Computed values

SiO adsorbed on Mo(110) / optB88-vdW//rev-vdW-DF2 (remark: the same calculation in rev-vdW-DF2 missed its lab check on binding energies) / Gibbs adsorption energy within the harmonic approximation at 200 °C and 10 Pa: -2.04 eV / Gibbs adsorption energy within the harmonic approximation at 300 °C and 10 Pa: -1.79 eV / Gibbs adsorption energy within the harmonic approximation at 400 °C and 10 Pa: -1.54 eV
cyclo[CH2CH2CH2CH2CH2] adsorbed on Ru(10-15) / rev-vdW-DF2 (remark: this method missed its lab check on binding energies) / Gibbs adsorption energy within the harmonic approximation at 200 °C and 10 Pa: 0.41 eV / Gibbs adsorption energy within the harmonic approximation at 300 °C and 10 Pa: 0.66 eV / Gibbs adsorption energy within the harmonic approximation at 400 °C and 10 Pa: 0.91 eV
atomic I adsorbed on Si-terminated tetragonal MoSi2(112) / RPBE//rev-vdW-DF2 (remark: the same calculation in rev-vdW-DF2 missed its lab check on binding energies) / Gibbs adsorption energy within the harmonic approximation at 200 °C and 10 Pa: -1.33 eV / Gibbs adsorption energy within the harmonic approximation at 300 °C and 10 Pa: -1.13 eV / Gibbs adsorption energy within the harmonic approximation at 400 °C and 10 Pa: -0.93 eV
Ni(CH2CHCH2)Cp adsorbed on Ni/Si-terminated NiSi(111) / rev-vdW-DF2 (remark: this method missed its lab check on binding energies) / Gibbs adsorption energy within the harmonic approximation at 200 °C and 10 Pa: -0.48 eV / Gibbs adsorption energy within the harmonic approximation at 300 °C and 10 Pa: -0.19 eV / Gibbs adsorption energy within the harmonic approximation at 400 °C and 10 Pa: 0.10 eV
EtCpH* on Rh(211), EtCpH: 1-ethylcyclopentadiene / rev-vdW-DF2 (remark: this method missed its lab check on binding energies) / Gibbs adsorption energy within the harmonic approximation at 200 °C and 10 Pa: -1.54 eV / Gibbs adsorption energy within the harmonic approximation at 300 °C and 10 Pa: -1.25 eV / Gibbs adsorption energy within the harmonic approximation at 400 °C and 10 Pa: -0.96 eV
CH3CCH on the Si/Ti-terminated C54 TiSi2(131) surface (a < b < c setting) / RPBE//rev-vdW-DF2 (remark: the same calculation in rev-vdW-DF2 missed its lab check on binding energies) / Gibbs adsorption energy within the harmonic approximation at 200 °C and 10 Pa: -0.60 eV / Gibbs adsorption energy within the harmonic approximation at 300 °C and 10 Pa: -0.32 eV / Gibbs adsorption energy within the harmonic approximation at 400 °C and 10 Pa: -0.05 eV
1,3-cyclohexadiene molecule adsorbed on the (211) surface of iridium, chd: 1,3-cyclohexadiene / optB88-vdW//rev-vdW-DF2 (remark: the same calculation in rev-vdW-DF2 missed its lab check on binding energies) / Gibbs adsorption energy within the harmonic approximation at 200 °C and 10 Pa: -1.91 eV / Gibbs adsorption energy within the harmonic approximation at 300 °C and 10 Pa: -1.63 eV / Gibbs adsorption energy within the harmonic approximation at 400 °C and 10 Pa: -1.35 eV
WOCl3* on W(110) / RPBE//rev-vdW-DF2 (remark: the same calculation in rev-vdW-DF2 missed its lab check on binding energies) / Gibbs adsorption energy within the harmonic approximation at 200 °C and 10 Pa: -1.88 eV / Gibbs adsorption energy within the harmonic approximation at 300 °C and 10 Pa: -1.57 eV / Gibbs adsorption energy within the harmonic approximation at 400 °C and 10 Pa: -1.27 eV
Al(C2H5)F2* on Al-terminated Al3Ti(110) / RPBE//rev-vdW-DF2 (remark: the same calculation in rev-vdW-DF2 missed its lab check on binding energies) / Gibbs adsorption energy within the harmonic approximation at 200 °C and 10 Pa: 0.23 eV / Gibbs adsorption energy within the harmonic approximation at 300 °C and 10 Pa: 0.51 eV / Gibbs adsorption energy within the harmonic approximation at 400 °C and 10 Pa: 0.79 eV
AlH3(N(CH3)3) adsorbed on Al-terminated γ-TiAl(110) / optB88-vdW//rev-vdW-DF2 (remark: the same calculation in rev-vdW-DF2 missed its lab check on binding energies) / Gibbs adsorption energy within the harmonic approximation at 200 °C and 10 Pa: -0.47 eV / Gibbs adsorption energy within the harmonic approximation at 300 °C and 10 Pa: -0.19 eV / Gibbs adsorption energy within the harmonic approximation at 400 °C and 10 Pa: 0.08 eV
SiH3Cl* on Si-terminated NiSi2(111) / rev-vdW-DF2 (remark: this method missed its lab check on binding energies) / Gibbs adsorption energy within the harmonic approximation at 200 °C and 10 Pa: 0.79 eV / Gibbs adsorption energy within the harmonic approximation at 300 °C and 10 Pa: 1.00 eV / Gibbs adsorption energy within the harmonic approximation at 400 °C and 10 Pa: 1.20 eV
CH3NH2* on ScSi(010) (Sc/Si termination, cell with c < a < b) / rev-vdW-DF2 (remark: this method missed its lab check on binding energies; the program warned about an electronic state) / Gibbs adsorption energy within the harmonic approximation at 200 °C and 10 Pa: 0.02 eV / Gibbs adsorption energy within the harmonic approximation at 300 °C and 10 Pa: 0.25 eV / Gibbs adsorption energy within the harmonic approximation at 400 °C and 10 Pa: 0.48 eV
cyclo[C(CH2CH3)(SiCl3)CHCHCHCH] adsorbed on Ru/Si-terminated CsCl-type RuSi(110) / r²SCAN+rVV10//rev-vdW-DF2 (remark: the same calculation in rev-vdW-DF2 missed its lab check on binding energies) / Gibbs adsorption energy within the harmonic approximation at 200 °C and 10 Pa: 0.43 eV / Gibbs adsorption energy within the harmonic approximation at 300 °C and 10 Pa: 0.74 eV / Gibbs adsorption energy within the harmonic approximation at 400 °C and 10 Pa: 1.05 eV
AlCl2F* on Al/Ir-terminated IrAl(110) / r²SCAN+rVV10//rev-vdW-DF2 (remark: the same calculation in rev-vdW-DF2 missed its lab check on binding energies) / Gibbs adsorption energy within the harmonic approximation at 200 °C and 10 Pa: -1.16 eV / Gibbs adsorption energy within the harmonic approximation at 300 °C and 10 Pa: -0.90 eV / Gibbs adsorption energy within the harmonic approximation at 400 °C and 10 Pa: -0.63 eV
H2O on Si-terminated tetragonal WSi2(112) / r²SCAN+rVV10//rev-vdW-DF2 (remark: the same calculation in rev-vdW-DF2 missed its lab check on binding energies) / Gibbs adsorption energy within the harmonic approximation at 200 °C and 10 Pa: 0.49 eV / Gibbs adsorption energy within the harmonic approximation at 300 °C and 10 Pa: 0.71 eV / Gibbs adsorption energy within the harmonic approximation at 400 °C and 10 Pa: 0.91 eV
CH3I* on Al-terminated RuAl(100) / optB88-vdW//rev-vdW-DF2 (remark: the same calculation in rev-vdW-DF2 missed its lab check on binding energies) / Gibbs adsorption energy within the harmonic approximation at 200 °C and 10 Pa: 0.54 eV / Gibbs adsorption energy within the harmonic approximation at 300 °C and 10 Pa: 0.75 eV / Gibbs adsorption energy within the harmonic approximation at 400 °C and 10 Pa: 0.95 eV